First-principles data

With r²SCAN ΔSCF on r²SCAN+rVV10 geometries, we obtain for a surface Co atom (bonded to H and 7 Si; 0.5 Å below the adsorbate-free surface's top heavy atom) beside reacted SiH4 (split into SiH3 (on Co) and H (on Co and Si)) on bare CoSi2(111), ending in a Si-Co-Si trilayer (coverage 0.91 per nm²) (remark: its lab check passed, but had no case like this; other products may be lower) a Co 2p3/2 binding energy shift relative to the substrate peak of -0.11 eV, an initial-state contribution to the Co 2p3/2 core-level shift relative to the substrate peak of 0.04 eV and a Co 2p3/2 XPS shift due to final-state effects, measured from the substrate's own peak of -0.15 eV.
With RPBE ΔSCF on r²SCAN+rVV10 geometries, we obtain for a surface Co atom (bonded to 9 Co, and to C of the adsorbate; 0.1 Å above the adsorbate-free surface's top heavy atom; one of 3 alike) beside reacted GaEt3 (split into C4H10Ga (on Co) and C2H5 (on Co)) on pristine Co(0001) (θ = 1.19 nm⁻²) (remark: its lab check passed, but had no case like this; other products may be lower; about the mean of a spin-split line) a Co 2p3/2 binding energy shift relative to the substrate peak of -0.12 eV.